| crystal | system | theory | remark | result |
|---|---|---|---|---|
| a-SiO2 slab with 4.1 surface OH per nm² | reaction O-H* + HfI4 → O-HfI3* + HI at a full inhibitor layer of (dimethylamino)trimethylsilane (bound by SiMe3(NMe2) + H* → SiC3H9* + C2H7N; 2.8 per nm²), surface cell area 1.45 nm², p = 10 Pa | transition-state theory on HSE06-D3(BJ)//r2SCAN+rVV10 | not checked against measurements; an unconfirmed saddle; one patch of a glass that a learned potential made; the slab has a lower form; with estimated vibrations | log10 of the net rate per site in s⁻¹ at 150 °C, for this reaction in the absence of competing ones -14.8; log10 of the net rate per site in s⁻¹ at 250 °C, for this reaction in the absence of competing ones -12.2; log10 of the net rate per site in s⁻¹ at 350 °C, for this reaction in the absence of competing ones -10.4 |
| amorphous Si3N4 with 4.3 NH2 and 4.3 NH per nm² | reaction [C5H7O2]* + HfI4 → I* + [C5H7O2]HfI3 at a full inhibitor layer of acetylacetone (enol) (bound by Hacac + NH2* → C5H7O2* + NH3; 3.4 per nm²), less one molecule per cell,, 1.16 nm² cell, gas at 10 Pa | transition-state theory on rev-vdW-DF2//r2SCAN+rVV10 | not checked against measurements; its edge-sharing tetrahedra may be unusually reactive; one patch of a glass that a learned potential made; the slab has a lower form; with estimated vibrations | log10 of the net rate per site in s⁻¹ at 150 °C, for this reaction in the absence of competing ones -12.1; log10 of the net rate per site in s⁻¹ at 250 °C, for this reaction in the absence of competing ones -8.2; log10 of the net rate per site in s⁻¹ at 350 °C, for this reaction in the absence of competing ones -7.0 |
| bare Ru(0001) | reaction RuO4 → RuO3* + O* at a full inhibitor layer of acetic acid (bound by AcOH → C2H3O2* + ½ H2; 7.6 per nm²), 1.57 nm² cell, gas at 10 Pa | transition-state theory on rev-vdW-DF2//r2SCAN+rVV10 | not checked against measurements; each molecule is taken to wait as the bound ion; no saddle was found; the adsorbed precursor is ionized, so this holds only at about one per cell; the inhibitors move aside, over an unknown barrier; the product can fall back, so it assumes a further step that takes 1 s; the products lie above the transition state; with estimated vibrations | log10 of the net rate per site in s⁻¹ at 150 °C, for this reaction in the absence of competing ones -22.0; log10 of the net rate per site in s⁻¹ at 250 °C, for this reaction in the absence of competing ones -20.1; log10 of the net rate per site in s⁻¹ at 350 °C, for this reaction in the absence of competing ones -18.9 |
| pristine W(110) | reaction nPrCOOH → C4H7O2* + H* (by C-H scission; nPrCOOH = butanoic acid), surface cell area 1.13 nm², p = 10 Pa | transition-state theory on optB88-vdW//r2SCAN+rVV10 | r2SCAN+rVV10 missed its lab check on sticking probabilities; assumes that the H is carried off; the adsorbed molecule has a nearly broken bond | log10 of the net rate per site in s⁻¹ at 150 °C, for this reaction in the absence of competing ones 4.4; log10 of the net rate per site in s⁻¹ at 250 °C, for this reaction in the absence of competing ones 4.4; log10 of the net rate per site in s⁻¹ at 350 °C, for this reaction in the absence of competing ones 4.4; log10 of the net rate per site in s⁻¹ at 450 °C, for this reaction in the absence of competing ones 4.3 |
| a-Al2O3 slab with 7.2 surface OH per nm² | reaction SiMe2(NMe2)2 → SiMe2(NMe2)* + NMe2* (SiMe2(NMe2)2 = bis(dimethylamino)dimethylsilane), surface cell area 1.11 nm², p = 10 Pa | transition-state theory on rev-vdW-DF2//r2SCAN+rVV10 | this method missed its lab check on sticking probabilities; a product has no bond to the surface, and might desorb; one patch of a glass that a learned potential made; other bonds change too; the product can fall back, so it assumes a further step that takes 1 s; the saddle covers only part of the step; the slab has a lower form; with estimated vibrations | log10 of the net rate per site in s⁻¹ at 150 °C, for this reaction in the absence of competing ones -11.9; log10 of the net rate per site in s⁻¹ at 250 °C, for this reaction in the absence of competing ones -10.6; log10 of the net rate per site in s⁻¹ at 350 °C, for this reaction in the absence of competing ones -9.8; log10 of the net rate per site in s⁻¹ at 450 °C, for this reaction in the absence of competing ones -9.8 |
| a-HfO2 slab with 6.7 surface OH per nm² | reaction Hf(NMe2)4 → HfC8H24N4(H)* (in which the surface's O-H bond parts, with what it took from the surface in brackets; Hf(NMe2)4 = tetrakis(dimethylamido)hafnium) at a full inhibitor layer of butylphosphonic acid (bound by BuPO3H2 + OH* → PC4H10O3* + H2O; 3.3 per nm²), surface cell area 1.19 nm², p = 10 Pa | transition-state theory on ωB97M-V//r2SCAN+rVV10 | not checked against measurements; a product has no bond to the surface, and might desorb; an unconfirmed saddle; one patch of a glass that a learned potential made; the product can fall back, so it assumes a further step that takes 1 s; with estimated vibrations | log10 of the net rate per site in s⁻¹ at 150 °C, for this reaction in the absence of competing ones -24.0; log10 of the net rate per site in s⁻¹ at 250 °C, for this reaction in the absence of competing ones -23.4; log10 of the net rate per site in s⁻¹ at 350 °C, for this reaction in the absence of competing ones -23.0 |